Calculated properties

* IGZO in P2/m, no. 10, Al_Ga-V_O associate, ordered cation arrangement, O site bonded to 1 Ga and 3 In at 2.15 Å on average, net magnetization 0 μB (q = +2), 1 μB (q = +1): r2SCAN + one-dimensional multiphonon theory with HSE06 coupling (remark: one charge is never the lowest (negative U); the pair isn't bound at some charges; one charge would lose its carrier to a band; from an extrapolated curve; near or past the s-wave limit, so it only shows fast capture; such values missed their lab check badly, and real capture can be far faster) electron capture cross-section σ_n at 300 K via direct multiphonon emission, defect charge q = +2 before capture 7e-15 cm²
* zinc blende silicon carbide, Ni_Si center, M_tot = 0 μ_B at q = +2, M_tot = 1 μ_B at q = +1: HISS + one-dimensional multiphonon theory with HSE06 coupling (remark: such values missed their lab check badly, and real capture can be far faster) direct multiphonon-emission cross section for valence-band hole capture at 300 K, q = +1 9.3e-18 cm²
* hexagonal gallium nitride, W_i center, total spin moment of 2 μB in the +2 charge state and 1 μB in the +1 charge state, with a metastable structure in the +1 charge state: r2SCAN + one-dimensional multiphonon theory with HSE06 coupling (remark: from an extrapolated curve; near or past the s-wave limit, so it only shows fast capture; such values missed their lab check badly, and real capture can be far faster) electron capture cross-section σ_n at 300 K via direct multiphonon emission, defect charge q = +2 before capture 3.8e-14 cm²
* monoclinic HfO2 in P21/c, Zr on Hf's site next to interstitial H, net spin 1 μB at charge 0 and 0 μB at charge -1, in a metastable form at charge 0: r2SCAN + one-dimensional multiphonon theory with HSE06 coupling (remark: one charge is never the lowest (negative U); depends on where the coupling is taken; such values missed their lab check badly, and real capture can be far faster) electron capture cross-section σ_n at 300 K via direct multiphonon emission, defect charge q = 0 before capture 5.5e-16 cm²
* β-silicon nitride, Os_Si center, M_tot = 1 μ_B at q = +1, M_tot = 0 μ_B at q = 0: r2SCAN + one-dimensional multiphonon theory with HSE06 coupling (remark: such values missed their lab check badly, and real capture can be far faster) direct multiphonon-emission cross section for valence-band hole capture at 300 K, q = 0 3.6e-19 cm²
* diamond cubic Si in Fd-3m, Au on Si's site next to Te on Si's site, net spin 1 μB at charge 0 and 0 μB at charge -1: DD-r2SCAN + one-dimensional multiphonon theory with HSE06 coupling (remark: the carrier changes its orbital on the way; from an extrapolated curve; such values missed their lab check badly, and real capture can be far faster) electron capture cross-section σ_n at 300 K via direct multiphonon emission, defect charge q = 0 before capture 1.4e-15 cm²